First-principles data

Compound  System  Method  Remark  Result
SrTiO₃ (perovskite, 8 f.u. cell, 1 Zr in place of Ti)  stress-free, space group R3  r2SCAN+rVV10  not checked against measurements  O-projected weight of the valence band edge 0.98; Ti character of the CBM 0.91; O character of the CBM 0.06
TiO₂ (anatase, 8 f.u.) with 4 of the Ti sites occupied by Y and 2 of the O sites vacant  stress-free C2/c cell, most stable atomic arrangement found  r2SCAN+rVV10  not checked against measurements; the anatase cell is probably only metastable; the anatase cell is partly reconstructed  O-projected weight of the valence band edge 0.94; Ti character of the CBM 0.84; O character of the CBM 0.08; Y character of the CBM 0.08
perovskite SrTiO3 with 1 La for Sr and 1 Al for Ti in 4 formula units  lowest arrangement found, (001) film clamped to the lattice of SrVO3, space group P2  r2SCAN+rVV10  not checked against measurements; for one orientation of the dopants  O-projected weight of the valence band edge 0.97; Ti character of the CBM 0.96
BaTiO₃ (perovskite, 8 f.u. cell, 2 Sn in place of Ti)  stress-free monoclinic Cm structure, one SQS configuration  r2SCAN+rVV10  not checked against measurements  O-projected weight of the valence band edge 0.99; Ti character of the CBM 0.86; O character of the CBM 0.12
rutile TiO2 with 1 Al for Ti and 1 F for O in 8 formula units  lowest arrangement found, (110) film at +2% biaxial strain, space group P1  r2SCAN+rVV10  not checked against measurements  O-projected weight of the valence band edge 0.97; Ti character of the CBM 0.96
Ruddlesden–Popper (RP) compound Ba₃Zr₂O₇  (001) film at +2% biaxial strain, space group Cmcm  r2SCAN+rVV10  not checked against measurements  O-projected weight of the valence band edge 0.98; Zr character of the CBM 0.89; Ba character of the CBM 0.07
perovskite SrTiO3 with 1 La for Sr and 1 Li for Sr in 4 formula units  lowest arrangement found, stress-free, space group Cm  r2SCAN+rVV10  not checked against measurements  O-projected weight of the valence band edge 0.96; Ti character of the CBM 0.94
SrTiO₃ (perovskite, 4 f.u. cell, 1 Zr in place of Ti)  fully strained epitaxial (001) film on SrMoO₃, P1 phase  r2SCAN+rVV10  not checked against measurements; for one orientation of the dopants  O-projected weight of the valence band edge 0.97; Ti character of the CBM 0.90; O character of the CBM 0.08
rutile TiO2 with 1 Al for Ti and 1 F for O in 8 formula units  lowest arrangement found, (101) film clamped to the lattice of IrO2, space group P1  r2SCAN+rVV10  not checked against measurements; for one orientation of the dopants  O-projected weight of the valence band edge 0.96; Ti character of the CBM 0.94; O character of the CBM 0.06
anatase cell of 8 TiO₂ units with 1 of its titanium atoms replaced by hafnium  (001) layer biaxially strained by 0%, P-42m space group  r2SCAN+rVV10  not checked against measurements  O-projected weight of the valence band edge 0.97; Ti character of the CBM 0.97
anatase cell of 16 TiO₂ units with 1 of its titanium atoms replaced by hafnium  fully optimized at 0 GPa, P-4m2 space group  r2SCAN+rVV10  not checked against measurements  O-projected weight of the valence band edge 0.97; Ti character of the CBM 0.97
NaCl-type MgO–BeO superlattice with (001) orientation  2 + 2 cation planes per period, cell relaxed to zero stress, P4/nmm  r2SCAN+rVV10  not checked against measurements; the rock-salt cell is probably only metastable; the structure is a saddle, not a minimum  O-projected weight of the valence band edge 0.97; O character of the CBM 0.49; Be character of the CBM 0.29; Mg character of the CBM 0.22
Ruddlesden-Popper-type Sr₃Ti₂O₇ with zirconium substituting for 1 of the titanium atoms in 2 formula units  SG C2, stress = 0  r2SCAN+rVV10  not checked against measurements  O-projected weight of the valence band edge 0.98; Ti character of the CBM 0.95
perovskite CaTiO₃ supercell of 8 formula units with 1 Ca replaced by Ti and another 1 Ca removed  lowest-energy atomic arrangement found, Pmm2 after optimization at zero stress  r2SCAN+rVV10  not checked against measurements  O-projected weight of the valence band edge 0.96; Ti character of the CBM 0.94
rutile TiO2 with 2 Zn for Ti and 4 Ta for Ti in 12 formula units  lowest arrangement found, stress-free, space group Cmm2  r2SCAN+rVV10  not checked against measurements  O-projected weight of the valence band edge 0.98; Ti character of the CBM 0.76; Ta character of the CBM 0.19
rutile polymorph of TiO₂  (100) film at -2% biaxial strain, space group Pnnm  r2SCAN+rVV10  not checked against measurements  O-projected weight of the valence band edge 0.94; Ti-projected weight of the valence band edge 0.06; Ti character of the CBM 0.95; O character of the CBM 0.05